At the DD-PBE0 on HSE06 geometries level, the C–C complex (CN–CSi) in β-silicon nitride (space group P63/m) (charge +2, spin 1/2, on the N site with 3 Si at a mean 1.73 Å, about Cs symmetry, nucleus: Si with 3 N at 1.73 to 1.77 Å and 1 C at 1.95 Å, 1.95 Å from the atom with the most spin) shows a ∫(ρ↑ − ρ↓) dV over the atom's Voronoi cell of -0.011 electrons. At the r2SCAN on HSE06 geometries level, the Au–N complex (AuSi–NSi) in silicon (Si) (charge 0, spin 1, about C3v symmetry, nucleus: Au with 3 Si at 2.41 Å, part of the defect and with the most spin) (remark: the ground state is unsure) shows a ∫(ρ↑ − ρ↓) dV over the atom's Voronoi cell of 0.371 electrons. At the r2SCAN on HSE06 geometries level, Al on Si's site next to a vacancy of C in 4H-SiC (space group P63mc) (4H polytype, charge -2, spin 1/2, on the hexagonal site of Si and the quasi-cubic site of C, about Cs symmetry, nucleus: C with 3 Si at 1.84 to 1.86 Å and 1 Al at 2.05 Å, 3.57 Å from the atom with the most spin, mean of 2 alike) shows a ∫(ρ↑ − ρ↓) dV over the atom's Voronoi cell of 0.017 electrons. According to r2SCAN on HSE06 geometries, the N–H complex (N_{O}–H_{i}) in monoclinic hafnium oxide (charge -1, spin 1/2, on the O site with 3 Hf at a mean 2.08 Å, about C1 symmetry, nucleus: Hf with 6 O at 2.11 to 2.25 Å, 1 N at 2.15 Å and 1 H at 2.39 Å, with the most spin) (remark: this charge is never the stable one) has a ∫(ρ↑ − ρ↓) dV over the atom's Voronoi cell of 0.231 electrons. According to PBEsol on HSE06 geometries, the F–Mg complex (FO–MgSi) in α-quartz silica (charge 0, spin 1/2, about C1 symmetry, nucleus: F with 1 Si at 1.63 Å and 1 Mg at 1.95 Å, part of the defect, 2.98 Å from the atom with the most spin) (remark: HSE06, which gave the structure, may spread the hole too far) has a ∫(ρ↑ − ρ↓) dV over the atom's Voronoi cell of -0.001 electrons.